tetragonal Ta₄Pd (I4/m, no. 87), under an applied pressure of 5 GPa by r²SCAN → theoretical VBM–CBM gap 0.00 eV
orthorhombic CsAu₂As (Cmcm, no. 63) by PET-MAD-S 1.6+D3(BJ) (machine-learned potential) → volume per atom 32.2 Å³/atom